Cu<sub>2</sub>In<sub>2</sub>Sb [#164] by MACE-MPA-0 (machine-learned potential) => formation energy 0.1 eV/atom
Cs<sub>4</sub>Na<sub>2</sub>AsP [#187] by PET-OMat-S+D3(BJ) (machine-learned potential) => formation energy -0.3 eV/atom
Sn<sub>5</sub>S<sub>2</sub>Te<sub>3</sub> [#8], +2% biaxial strain in the (001) plane, other dimensions held by GGA-PBEsol (remark: without LO-TO splitting) => highest-frequency Γ mode without LO–TO splitting 205 cm^-1
ZrAuAl [#216], +2% biaxial strain in the (001) plane, other dimensions held by WC => calculated minimum vertical band gap 0.391 eV
MgZnO<sub>2</sub> [#166] by rigid-ion Morse (force field) => mean atomic volume 9 A^3/atom
Cu<sub>2</sub>CdHfSe<sub>2</sub>Te<sub>2</sub> [#42], +1% biaxial strain in the (001) plane by r²SCAN => frequency of the lowest Γ-point optical mode (negative values denote imaginary frequencies) 41.03 cm^-1
HfPd2P2 [P-3m1] by HISS => density of states within about 0.2 eV of the Fermi energy 0.514 states/eV per atom
LaPdSi [#187], +1.2% uniaxial strain along [1-100] by r²SCAN => mean atomic volume 23 A^3/atom